compound & space group & system & theory & remark & result \\
\hline
gas-phase dissociative ionization e⁻ + Pt(CO)3(NMe3) → Pt(CO)3 + NMe3⁺ + 2 e⁻ & - & - & r2SCAN-D4//ωB97X-D3(BJ) & not checked against measurements & thermochemical reaction threshold ΔE(0 K) 7.98 eV \\
aqueous-phase scission of the silicon–oxygen bond in Si(OH)$_2$F-OSi(OH)$_3$ (a molecular model for SiO$_2$) by H$_3$PO$_4$ & - & 1 M etchant, 6 more waters treated explicitly, associative channel & B3LYP-D4/C-PCM & this method missed its lab check & ΔG(lower → upper point) at T = 25 °C using the barrier-determining pair from ωB97M-V 38.4 kJ mol⁻¹ \\
O-covered Mo(110) (0.50 ML, threefold sites, 2×1) & - & C atom (in C11H19O2; bonded to H and 2 C) of reacted 2,2,6,6-tetramethyl-3,5-heptanedione (enol) (split into C11H19O2 (on Mo) and H (on O)), adsorbed at an areal density of 0.55/nm² & PBEsol ΔSCF on r2SCAN+rVV10 geometries & its lab check passed, but had no case like this; other products may be lower & C 1s core-level binding energy (CLBE, Fermi-level reference, aligned to one measured peak) 284.06 eV \\
rock-salt MgO & - & substitutional Li impurity at the Mg site (Li$_{\mathrm{Mg}}$), spin magnetic moments of 1 and 0 μB in charge states 0 and -1, respectively & DD-r2SCAN & - & ΔQ (0/-1) 1.54 amu^½ Å; largest shift in atomic position between the relaxed 0 and -1 charge states 0.22 Å \\
a-InGaZnO (In:Ga:Zn = 1:3:2) & - & O atom (bonded to 1 In and 2 Ga at 1.84 to 2.10 Å), defect-free quenched configuration #8 & LAK on r2SCAN geometries & such values missed their lab check; a learned potential made the glass & ¹⁷O quadrupolar coupling constant C_Q 5.13 MHz \\
corundum (Al$_2$O$_3$) & - & substitutional N impurity at the O site complexed with a substitutional N impurity at the O site (N$_{\mathrm{O}}$–N$_{\mathrm{O}}$), charge +1, C1 symmetry, local vibrational mode: the only one, mainly a stretch of N-N & DFT-r2SCAN & its lab check passed, but had no case like this & ¹⁴N → ¹⁵N isotope shift of the harmonic frequency with both defect N atoms substituted -30.3 cm-1 \\
Ca-Sn codoped zincblende AlN with 16.7% and 16.7% of the cations replaced, respectively & - & σ = 0, single SQS configuration, Al$_{32}$Ca$_8$Sn$_8$N$_{48}$ & DFT (LDA) & not checked against measurements & total energy relative to the wurtzite structure 34.7 meV per formula unit \\
thermal ALD of Mo2N on Mo/N-terminated β-Mo2N(001) from Mo((CH3)3CN)2(N(CH3)2)2, then NH3, then H2 & - & doses: 10 Pa for 2 s then 100 Pa for 10 s then 100 Pa for 10 s, with 5 s purges & a mean-field microkinetic model on rev-vdW-DF2 (worse than guessing on published processes) & this model missed its lab check; the model lacks some of a nitride's states, so a lack of growth may be false; the model has no sink for the precursor's carbon, so any that stays limits growth; saturation is unsure, as dense layers rebuild the surface; self-limited growth, off the film's composition, with solid C favoured & net Mo loading per cycle at T = 400 °C 0.26 atoms/nm²; net N loading per cycle at T = 400 °C 0.26 atoms/nm² \\
amorphous Ga-Zn oxide (Ga:Zn = 2:1) & - & O atom (bonded to 3 Ga; 2.81 Å from the defect) at an O vacancy holding one H (charge -1; as H on metal; the missing O was bonded to 2 Ga and 1 Zn; nearest metals Ga at 1.4 Å, Zn at 1.8 Å, Ga at 2.2 Å, Ga at 3.1 Å and Ga at 3.2 Å) & LAK on r2SCAN geometries & such values missed their lab check; a learned potential made the glass; metals trap two of the electrons & ¹⁷O quadrupolar coupling constant C_Q 5.13 MHz \\
isolated slab with 6 metal-atom layers built from bulk ferroelectric Pca21 HfO$_2$ in the (111) orientation & - & polar axis [001], 1×2 slab with 2 OH⁻ added to the positively poled face and 2 H⁺ to the negatively poled face, 2 Hf replaced by La and 1 O removed per 90 Å² cell, La in the outermost cation layer of the negatively poled face & r2SCAN on r2SCAN+rVV10 geometries & not checked against measurements; includes a lasting rearrangement of the host; sensitive to the arrangement of H & E$_{vac}$ offset change vs. undoped film (P+ face minus P− face) 0.60 eV \\
cubic SrTiO$_3$ & #221 & substitutional K impurity at the Sr site (K$_{\mathrm{Sr}}$), μ$_i$ = μ$_i$(pure element) for every species & DFT-HSE06 & the perfect host is probably unstable at 0 K; not checked against measurements & energy of defect formation with the Fermi level at the gap centre 3.74 eV; stable charge state q at midgap E$_F$ -1 e; defect formation energy ΔH$_D$,q (q = -1, E$_F$ = E$_V$) 5.40 eV \\
a-InZnO (In:Zn = 2:1) & - & Zn atom (bonded to 4 O and 1 H; to 5 O without the defect; 2.15 Å from the defect) at an O vacancy holding one H (charge -1; as H on metal; the missing O was bonded to 2 In and 2 Zn; nearest metals Zn at 1.8 Å, In at 1.8 Å, Zn at 2.3 Å, In at 2.3 Å and Zn at 3.3 Å) & HSE06 on r2SCAN geometries & such values missed their lab check; a learned potential made the glass; the structure isn't a minimum in HSE06; it may ionize in a larger cell; metals trap two of the electrons, and in HSE06 such forms are almost never as stable as charge +1 & ⁶⁷Zn quadrupolar coupling constant C_Q 24.8 MHz \\
the gas-phase ligand exchange Rh(MeCp)(chd) + AlCl3 → Rh(chd)Cl + Al(MeCp)Cl2 & - & chd: 1,3-cyclohexadiene & ωB97X-D3(BJ) & - & singlet TS entropy with respect to the isolated reactants (step 1 of 2, 298 K, 1 bar) -188.5 J/(mol K); zero-point part of the activation enthalpy with respect to the separated reactants in step 1 of the 2-step singlet mechanism 1.0 kJ mol⁻¹ \\
O vacancy capturing one H in amorphous In-W-O (In:W = 5:1) & - & - & HSE06 (relaxed in HSE06) & a learned potential made the glass; not checked against measurements & σ(ΔE) over sites per H for vacancy filling from H$_2$(g), q$_{empty}$ = 0, q$_{filled}$ = +1, E$_F$ = E$_{CBM}$ 1.03 eV \\
low-cristobalite SiO$_2$(101) (single-silanol coverage: 4.9 nm⁻²) & - & band of the antisymmetric C-H stretch of CH3 bonded to N (the higher in wavenumber of 2 such; 5 modes per cell) at the reacting site after the step Mg-O-H* + Hf(NMe2)4 → Mg-O-Hf(NMe2)3* + HNMe2 (earlier: MgCp2 binds at O-H and loses Cp as CpH, then H2O replaces the grafted group's Cp with OH, releasing CpH), lateral cell size 1.6 nm² & r2SCAN+rVV10 & such values missed their lab check in r2SCAN+rVV10; the product may have lower forms & intensity-weighted ⟨ν̃_harm⟩ 3061 cm-1; anharmonicity-corrected wavenumber (Morse model) 2931 cm-1; harmonic frequency with H replaced by D 2266 cm-1 \\
Si dangling bond (backed by three C) with N in place of the Si near the interface of SiO2 on the polar faces of 4H-SiC (model 2) & - & 0.8 Å into the 4H-SiC from its (0001) silicon-face interface with SiO$_2$ (interface 1) & DFT-HSE06 & one site in one model; one charge is only metastable; this method missed its lab check & Fermi level above the 4H-SiC VBM at which charge states +2 and +1 have equal formation energy -0.34 eV; Fermi level above the 4H-SiC VBM at which charge states 0 and -1 have equal formation energy 3.31 eV; Fermi level above the 4H-SiC VBM at which charge states -1 and -2 have equal formation energy 3.43 eV \\